formula	symmetry	method	remark	calculated band-gap energy [eV]
Y3Sc2Al2N7	R-3m	LDA (VWN)	doubtful: the gap is so narrow that the bands may be crossed or inverted	0.09